DFT results

## a-InGaZnO₄ at a low density of 4.75 g/cm³, In atom (bonded to 5 O at 2.11 to 2.24 Å), quenched, defect-free, sample ID 8
r2SCAN meta-GGA results
remark: such values missed their lab check, which had only other elements; a learned potential made the glass
¹¹⁵In nuclear quadrupole coupling constant (C_Q): 206 MHz
asymmetry ηQ of the quadrupole coupling tensor: 0.44